Simulation summary

a-InGaZnO4 obtained at a quenching rate of 270 K ps⁻¹, O atom (neighbours In at 2.09 Å (which has 3 O), In at 2.20 Å (5 O), In at 2.30 Å (6 O); 3.23 Å from the defect) at an O vacancy (charge 0; the missing O was bonded to 3 In and 1 Ga; nearest metals In at 1.5 Å, In at 2.1 Å, In at 2.4 Å, Ga at 2.8 Å and In at 3.7 Å), broadening = 1 eV, energy calibrated to expt. ZnO peak
functional: LAK with a full core hole on r2SCAN geometries
remark: such values missed their lab check; a learned potential made the glass
O K-edge absorption threshold (taken at a cross-section of 0.25 Mb): 530.49 eV
O K-edge XAS centroid (528–548 eV): 537.86 eV
O K-edge XANES peak energy (peak 1 of 3): 533.2 eV
O K-edge absorption peak energy (2nd of 3 peaks): 537.9 eV
E_peak (O K-edge absorption, peak 3 of 3): 541.2 eV